Calculated properties

β-Si3N4 (0001) surface without adsorbates, C atom (bonded to 3 H and Si; one of 3 alike) of intact adsorbed SiMe3(NMe2), coverage 0.67 per nm²
functional: PBEsol ΔSCF on r²SCAN+rVV10 geometries
remark: not checked against measurements; the surface is metastable, as it has a lower form; at best metastable, as a reacted form is lower
binding-energy offset of the C 1s XPS peak from that of C bonded to 3 H and one Si in gas-phase N-(trimethylsilyl)dimethylamine: 0.41 eV